First-principles data

neutral aqueous hydrolysis of MoO₂(OH)–OMoO₂OH (a cluster mimicking MoO₃) at the Mo–O bond, extra explicit H2O: 6, medium: pure water, reaction: hydrolysis; PBE0-D3(BJ)/SMD//B3LYP-D4 (remark: this method missed its lab check; includes the metal's uptake of water; the metal may hold too few waters; forms with a further bridge, which can be much lower, were left out); reactant-complex free energy at 25 °C, referenced to the free reactants -21.5 kJ/mol; G(TS) − ΣG(isolated reactants) for Mo–O bond cleavage at 25 °C 37.3 kJ/mol; G(product complex) − G(separated reactants) at 25 °C -5.3 kJ/mol
β-silicon nitride (space group P6₃/m), Sc substituting for Si, charge 0, spin 1/2, about Cs symmetry, nucleus: Si with 4 N at 1.71 to 1.74 Å, 1.74 Å from the atom with the most spin, the lower in isotropic coupling's size of 2 such; PBEsol on HSE06 geometries; atomic spin population (Voronoi partitioning) 0.004 electrons